Computed values

* amorphous Si2N2O terminated with 1.7 NH2, 3.4 OH and 3.4 NH per nm², I atom (bonded to Hf) of intact adsorbed HfI4, surface concentration Γ = 0.85 nm⁻²: r2SCAN ΔSCF on r2SCAN+rVV10 geometries (remark: not checked against measurements; one small patch, and a learned potential made the glass; the surface is metastable, as it has a lower form; a bond of the surface opens) I 3d5/2 BE shift (reference: I attached to Hf in HfI4 vapor) -3.23 eV, I 3d5/2 binding-energy shift excluding final-state relaxation, relative to I bound to Hf in gaseous HfI4 -2.40 eV, final-state component ΔE_final of the I 3d5/2 shift from I bonded to Hf in HfI4 gas -0.83 eV